DFT results

(0001) surface of β-Si3N4 bearing 6.0 OH and 6.0 NH per nm², after 2.0 OH per nm² were replaced by F, reaction OH(surface) + 1/2 F2(g) → F(surface) + 1/2 O2(g) + 1/2 H2(g), simulation cell with a 1.50 nm² cross-section parallel to the surface; HSE06//r2SCAN+rVV10 (remark: not checked against measurements; the starting surface has a lower form); mean reaction energy (from zero up to this coverage) -0.71 eV
Cl/InP(110) with 4.1 Cl atoms nm⁻² adsorbed on the originally clean surface, reaction 1/2 Cl2(g) → Cl(surface), simulation cell with a 1.47 nm² cross-section parallel to the surface; RPBE//r2SCAN+rVV10 (remark: r2SCAN+rVV10 missed its lab check on metals; a rebuilt layer, which a real surface needn't reach); mean reaction energy (from zero up to this coverage) -1.58 eV; mean reaction energy (from 2.7 per nm² up to this coverage) -1.86 eV
4H-SiC(0001), with one H on each top Si atom, after replacing 3.1 H per nm² by F, reaction H(surface) + HF(g) → F(surface) + H2(g), simulation cell with a 0.98 nm² cross-section parallel to the surface; RPBE//r2SCAN+rVV10 (remark: r2SCAN+rVV10 missed its lab check on metals; on the hexagonally stacked one of this polytype's two terraces); mean reaction energy (from zero up to this coverage) -1.11 eV; mean reaction energy (from 1.0 per nm² up to this coverage) -1.11 eV
rearranged, fluorinated (110) surface of rutile TiO2 with terminal and bridging fluorine, after adsorbing 7.0 molecules of HF per square nanometer, reaction HF(g) → HF(surface, split or whole), simulation cell with a 1.15 nm² cross-section parallel to the surface; rev-vdW-DF2//r2SCAN+rVV10 (remark: not checked against measurements; a rebuilt layer, which a real surface needn't reach; sensitive to the slab's thickness); mean reaction energy (from zero up to this coverage) -0.82 eV; mean reaction energy (from 5.2 per nm² up to this coverage) -0.68 eV
reconstructed fluorinated monoclinic ZrO2(-111) surface bearing F, after replacement of 2.3 O atoms per nm² with 2 F each, reaction O(surface) + 2 HF(g) → 2 F(surface) + H2O(g), simulation cell with a 1.33 nm² cross-section parallel to the surface; r2SCAN+rVV10 (remark: not checked against measurements; a rebuilt layer, which a real surface needn't reach); mean reaction energy (from zero up to this coverage) -1.45 eV; mean reaction energy (from 1.5 per nm² up to this coverage) -1.76 eV
hydroxylated rutile SnO2(110), with 4.7 terminal OH and 4.7 bridging OH per nm², after adsorbing 6.2 HCl per nm², reaction HCl(g) → HCl(surface, split or whole), 1.29 nm² cell; rev-vdW-DF2//r2SCAN+rVV10 (remark: not checked against measurements; sensitive to the slab's thickness); mean reaction energy (from zero up to this coverage) -0.86 eV; mean reaction energy (from 4.7 per nm² up to this coverage) -0.53 eV
monolayer MoS2, after adsorbing 11.5 Cl per nm², reaction 1/2 Cl2(g) → Cl(surface), 1.40 nm² cell; RPBE//r2SCAN+rVV10 (remark: not checked against measurements; a rebuilt layer, which a real surface needn't reach); mean reaction energy (from zero up to this coverage) 0.32 eV; mean reaction energy (from 8.6 per nm² up to this coverage) 0.18 eV
initially bare Ir(111), after adsorbing 5.2 Br per nm², reaction 1/2 Br2(g) → Br(surface), 0.76 nm² cell; rev-vdW-DF2//r2SCAN+rVV10 (remark: r2SCAN+rVV10 missed its lab check); mean reaction energy (from zero up to this coverage) -1.70 eV; mean reaction energy (from 3.9 per nm² up to this coverage) -1.61 eV
slab of AlN(0001) passivated with NH2 on ¾ of its uppermost Al atoms and NH3 on the remaining ¼, after one-for-one replacement of NH2 by F to a coverage of 6.0 F/nm², reaction NH2(surface) + 1/2 F2(g) → F(surface) + 1/2 N2(g) + H2(g), simulation cell with a 1.00 nm² cross-section parallel to the surface; RPBE//r2SCAN+rVV10 (remark: not checked against measurements; the polar slab has an unscreened field); mean reaction energy (from zero up to this coverage) -3.64 eV
initially bare C-type (bixbyite) Y2O3(111) after 2-for-1 substitution of Cl for O at 1.5 O sites per square nanometer, reaction O(surface) + Cl2(g) → 2 Cl(surface) + 1/2 O2(g), simulation cell with a 1.94 nm² cross-section parallel to the surface; HSE06//r2SCAN+rVV10 (remark: not checked against measurements); mean reaction energy (from zero up to this coverage) -2.84 eV
Si0.5Ge0.5(100)-(2×1), with one H on each dimer atom, after replacing 3.3 H per nm² by I, reaction H(surface) + HI(g) → I(surface) + H2(g), 1.23 nm² cell; r2SCAN+rVV10 (remark: this method missed its lab check on metals; one random arrangement of the alloy); mean reaction energy (from zero up to this coverage) -0.99 eV; mean reaction energy (from 1.6 per nm² up to this coverage) -0.98 eV
Si(111) with a full top-site Cl termination (one Cl per top Si atom) after adsorbing 5.2 Cl per nm², reaction 1/2 Cl2(g) → Cl(surface), simulation cell with a 1.15 nm² cross-section parallel to the surface; RPBE//r2SCAN+rVV10 (remark: r2SCAN+rVV10 missed its lab check on metals; a rebuilt layer, which a real surface needn't reach); mean reaction energy (from zero up to this coverage) -0.71 eV; mean reaction energy (from 3.5 per nm² up to this coverage) -1.24 eV
S-covered Al(110) at a coverage of 17.8 S atoms/nm², starting from the clean surface, reaction H2S(g) → S(surface) + H2(g), simulation cell with a 0.90 nm² cross-section parallel to the surface; RPBE//r2SCAN+rVV10 (remark: r2SCAN+rVV10 missed its lab check; a rebuilt layer, which a real surface needn't reach); mean reaction energy (from zero up to this coverage) -1.30 eV
rearranged configuration of the OH-covered amorphous SiO2 surface after exchange of 0.7 OH groups per nm² for Cl, reaction OH(surface) + 1/2 Cl2(g) → Cl(surface) + 1/2 O2(g) + 1/2 H2(g), simulation cell with a 1.45 nm² cross-section parallel to the surface; HSE06//r2SCAN+rVV10 (remark: not checked against measurements; one patch of a glass that a learned potential made); mean reaction energy (from zero up to this coverage) 1.82 eV
H/RuAl(110) with 4.0 H atoms nm⁻² adsorbed on the originally clean surface, reaction H(g) → H(surface), simulation cell with a 1.00 nm² cross-section parallel to the surface; r2SCAN+rVV10 (remark: this method missed its lab check; r2SCAN+rVV10's magnetism here may be an artefact); mean reaction energy (from zero up to this coverage) -3.15 eV
initially pristine α-Al2O3(0001) with HF adsorbed at 15.3 nm⁻², reaction HF(g) → HF(surface, split or whole), simulation cell with a 1.37 nm² cross-section parallel to the surface; rev-vdW-DF2//r2SCAN+rVV10 (remark: not checked against measurements; a rebuilt layer, which a real surface needn't reach); mean reaction energy (from zero up to this coverage) -1.48 eV; mean reaction energy (from 10.2 per nm² up to this coverage) -0.92 eV
initially bare Cu(111), after adsorbing 6.1 H per nm², reaction H(g) → H(surface), 0.66 nm² cell; RPBE//r2SCAN+rVV10 (remark: r2SCAN+rVV10 missed its lab check); mean reaction energy (from zero up to this coverage) -2.37 eV
H-covered Mo(110) at a coverage of 21.5 H atoms/nm², starting from the clean surface, reaction 1/2 H2(g) → H(surface), simulation cell with a 0.84 nm² cross-section parallel to the surface; RPBE//r2SCAN+rVV10 (remark: r2SCAN+rVV10 missed its lab check); mean reaction energy (from zero up to this coverage) -0.32 eV; mean reaction energy (from 14.3 per nm² up to this coverage) 0.16 eV
originally adsorbate-free amorphous HfO2 following an uptake of 7.5 HF per nm², reaction HF(g) → HF(surface, split or whole), simulation cell with a 1.20 nm² cross-section parallel to the surface; RPBE//r2SCAN+rVV10 (remark: not checked against measurements; a rebuilt layer, which a real surface needn't reach; one patch of a glass that a learned potential made); mean reaction energy (from zero up to this coverage) -1.13 eV; mean reaction energy (from 5.0 per nm² up to this coverage) -0.93 eV
H-covered Ni(110) at a coverage of 23.6 H atoms/nm², starting from the clean surface, reaction 1/2 H2(g) → H(surface), simulation cell with a 0.68 nm² cross-section parallel to the surface; RPBE//r2SCAN+rVV10 (remark: r2SCAN+rVV10 missed its lab check; its electronic state is in doubt); mean reaction energy (from zero up to this coverage) -0.19 eV; mean reaction energy (from 17.7 per nm² up to this coverage) -0.03 eV
Cl-covered Pt(111) at a coverage of 5.0 Cl atoms/nm², starting from the clean surface, reaction Cl(g) → Cl(surface), simulation cell with a 0.80 nm² cross-section parallel to the surface; rev-vdW-DF2//r2SCAN+rVV10 (remark: r2SCAN+rVV10 missed its lab check; r2SCAN+rVV10's magnetism here may be an artefact); mean reaction energy (from zero up to this coverage) -2.78 eV
initially bare W(110), after adsorbing 10.6 F per nm², reaction F(g) → F(surface), 0.85 nm² cell; RPBE//r2SCAN+rVV10 (remark: r2SCAN+rVV10 missed its lab check); mean reaction energy (from zero up to this coverage) -4.51 eV
hydroxylated wurtzite ZnO(0001) with 5.6 bridging OH per nm², in which 5.5 OH per nm² have been swapped for Br, reaction OH(surface) + 1/2 Br2(g) → Br(surface) + 1/2 O2(g) + 1/2 H2(g), simulation cell with a 1.08 nm² cross-section parallel to the surface; HSE06//r2SCAN+rVV10 (remark: not checked against measurements; the polar slab has an unscreened field); mean reaction energy (from zero up to this coverage) 0.95 eV
initially adsorbate-free β-Ga2O3(010) surface in a rearranged configuration, with O atoms replaced at an areal density of 10.2 nm⁻², each by 2 F, reaction O(surface) + 2 HF(g) → 2 F(surface) + H2O(g), simulation cell with a 1.37 nm² cross-section parallel to the surface; rev-vdW-DF2//r2SCAN+rVV10 (remark: not checked against measurements; a rebuilt layer, which a real surface needn't reach); mean reaction energy (from zero up to this coverage) -1.36 eV; mean reaction energy (from 7.3 per nm² up to this coverage) -0.73 eV